Simulation summary

fluorite CaF2, substitutional Nb on the Ca site, each chemical potential set to the energy per atom of the pure element by rev-vdW-DF2 with HSE06 band edges (remark: not checked against measurements) → defect formation energy at mid-gap 4.31 eV, q minimizing the formation energy E_f(q) at EF = Eg/2 above the VBM 1 e
amorphous In-Zn oxide (In:Zn = 1:1), O atom (bonded to 1 In and 2 Zn; 2.91 Å from the defect) at interstitial H (charge +1; as a hydroxyl; nearest metals In at 2.6 Å, In at 2.7 Å, In at 2.8 Å, Zn at 3.0 Å and In at 3.1 Å) by DFT (r2SCAN) (remark: such values missed their lab check; a learned potential made the glass) → electric quadrupole coupling constant C_Q of the O-17 nucleus 4.41 MHz, η (EFG) 0.23
dangling bond on oxygen bridging two hafnium atoms, with hydrogen introduced, near the interface of an amorphous HfO2 film on a single layer of WS2, 1.2 Å into the a-HfO2 from interface 2 by r²SCAN+rVV10 (remark: one site in one model; a lower structure may be missing; not checked against measurements) → ΔE_rxn for passivation against H2 molecules at a mid-gap EF of monolayer WS2 (negative exothermic) -1.35 eV
a bilayer of H-MoSTe (S-Mo-Te from the bottom) on H-MoSTe (Te-Mo-S from the bottom) in AbA BaB stacking, sites lettered from the bottom, anions in capitals by rev-vdW-DF2 (remark: not checked against measurements) → calculated electronic band gap 0.33 eV
elementary step IrF6* → IrF5* + F* on Al-covered Ir(211) with 3.7 preadsorbed Al atoms per nm², surface cell area 1.09 nm² by rev-vdW-DF2 (remark: this method missed its lab check on clean surfaces' barriers; the surface itself rearranges; it may split as it lands) → transition-state energy relative to the adsorbed reactant 0.02 eV
α-quartz SiO2, complex formed by substitutional Hf on the Si site and substitutional Hf on the Si site, charge +1, spin 1/2, about C1 symmetry, nucleus: Si with 4 O at 1.60 to 1.61 Å, 3.29 Å from the atom with the most spin by PBEsol on HSE06 geometries (remark: the isotropic part lacks core polarization) → ²⁹Si Fermi contact term 2.40 MHz, axial component b of the ²⁹Si hyperfine tensor (A∥ = a + 2b) -0.36 MHz
nickel atom replacing rhodium at the Σ3 [1-10](112) symmetric tilt grain boundary in RhAl of CsCl type, most stable solute configuration, Γ = 1/0.87 atoms/nm² by DFT (r2SCAN) → distance from the Ni solute to the nearest Al atom 2.45 angstrom, distance from the Ni solute to the nearest Rh atom 2.71 angstrom, atoms-in-molecules (AIM) charge of the Ni solute atom -1.16 e, Voronoi volume VV of solute Ni 13.3 Å3
Sc/Mo co-substituted Pca2₁ HfO2 (Sc on 6.25% of cation sites, Mo on 3.12% of cation sites), fully relaxed, one Hf29Sc2MoO64 special quasirandom structure (SQS), single-domain, x_1 along the long axis and x_3 along P, with P referenced to fluorite by DFT (r2SCAN) (remark: not checked against measurements) → 33 component of the piezoelectric stress tensor e -1.44 C m⁻², 31 component of the piezoelectric stress tensor e -2.38 C m⁻², 32 component of the piezoelectric stress tensor e -1.70 C m⁻², 15 component of the piezoelectric stress tensor e -0.37 C m⁻², 24 component of the piezoelectric stress tensor e 0.64 C m⁻²
a single W adatom at a close-packed step of Pt(100) by transition-state theory on PBEsol with r²SCAN+rVV10's prefactor (remark: the same calculation in r2SCAN+rVV10 missed its lab check on barriers; the adatom is metastable, as it's lower once it enters or rearranges the surface; the prefactor is assumed, and may be tenfold off; only a scale, as the barrier is under 3 kT) → step-down rate per path via exchange with a step-edge atom at 250 °C 2.1e+11 s⁻¹, step-down rate per path via exchange with a step-edge atom at 400 °C 3.9e+11 s⁻¹
MoH2(cyclo[CCHCHCHCH])Cp adsorbed on Mo/Si-terminated tetragonal MoSi2(110) by rev-vdW-DF2 (remark: an adsorbate's ring lies on the surface, and has nearly left its metal) → r_max(C–C), adsorbate-internal bonds 1.45 angstrom, longest intra-adsorbate Mo-H bond length 1.86 angstrom
short-circuited Mo(110)/ZrO2(001)/Mo(110) capacitor with a polar Pca2_1 film, 8 cation planes thick, bcc Mo strained to fit the film, abrupt single-domain model, polarization counted from cubic fluorite, with 1/2 O added for each outermost cation at its top interface, polarized toward the top interface by r²SCAN+rVV10 (remark: the same calculation in HSE06 missed its lab check) → conduction-band offset from the electrode Fermi level (P away from the interface) 1.41 eV, conduction-band offset from the electrode Fermi level (P toward the interface) 1.37 eV, p-type Schottky barrier with polarisation pointing away from the interface 3.00 eV, p-type Schottky barrier with polarisation pointing towards the interface 3.04 eV
amorphous ternary oxide containing gallium and zinc in a mole ratio of 5 to 1, O atom (bonded to 2 Ga and 1 Zn at 1.86 to 2.01 Å), non-defective cell, melt-quench realization 5 by DFT (r2SCAN) (remark: such values missed their lab check; a learned potential made the glass) → electric quadrupole coupling constant C_Q of the O-17 nucleus 5.51 MHz, η (EFG) 0.46